Crystal & Space group & Functional & Result \\
\hline
V2O5 & P-1 & r2SCAN & 3d orbital population per V atom (occupied states) 2.9; VBM-referenced center of mass of the occupied V 3d partial DOS -3.29 eV; 2p orbital population per O atom (occupied states) 4.7; VBM-referenced center of mass of the occupied O 2p partial DOS -2.29 eV \\
Ga$_{6}$Ti$_{10}$C & P$\bar{3}$1m & r2SCAN & 3d orbital population per Ti atom (occupied states) 2.8; barycentre of the filled part of the Ti 3d band referenced to the Fermi energy -1.47 eV; 4s orbital population per Ga atom (occupied states) 1.2; barycentre of the filled part of the Ga 4s band referenced to the Fermi energy -6.51 eV; 4p orbital population per Ga atom (occupied states) 2.6; barycentre of the filled part of the Ga 4p band referenced to the Fermi energy -2.18 eV \\
Mg3In4 & I4/mmm & r2SCAN & 5s orbital population per In atom (occupied states) 1.4; barycentre of the filled part of the In 5s band referenced to the Fermi energy -5.17 eV; 5p orbital population per In atom (occupied states) 2.4; barycentre of the filled part of the In 5p band referenced to the Fermi energy -3.13 eV \\
HfCe$_{2}$Rb$_{3}$Se$_{6}$ & C2/m & r2SCAN+rVV10 & 4p orbital population per Se atom (occupied states) 4.8; barycentre of the filled part of the Se 4p band referenced to the Fermi energy -3.90 eV \\
Cu$_{6}$YO$_{8}$Cl & Fm$\bar{3}$m & r2SCAN & 2p orbital population per O atom (occupied states) 5.0; barycentre of the filled part of the O 2p band referenced to the Fermi energy -4.06 eV \\
ZrLuF$_{7}$ & P2$_{1}$ & r2SCAN & 5d orbital population per Lu atom (occupied states) 0.9; VBM-referenced center of mass of the occupied Lu 5d partial DOS -2.87 eV; 4f orbital population per Lu atom (occupied states) 14; VBM-referenced center of mass of the occupied Lu 4f partial DOS -0.28 eV; 4d orbital population per Zr atom (occupied states) 1.5; VBM-referenced center of mass of the occupied Zr 4d partial DOS -3.26 eV \\
AlNiU & P$\bar{6}$2m & r2SCAN & 3p orbital population per Al atom (occupied states) 2.1; barycentre of the filled part of the Al 3p band referenced to the Fermi energy -2.83 eV \\
RhLa$_{6}$Ge$_{2}$S$_{14}$ & P1 & r2SCAN & 5d orbital population per La atom (occupied states) 1.7; 4f orbital population per La atom (occupied states) 0.2; VBM-referenced center of mass of the occupied La 4f partial DOS -2.40 eV; 4d orbital population per Rh atom (occupied states) 7.9; VBM-referenced center of mass of the occupied Rh 4d partial DOS -2.36 eV; 4s orbital population per Ge atom (occupied states) 1.1 \\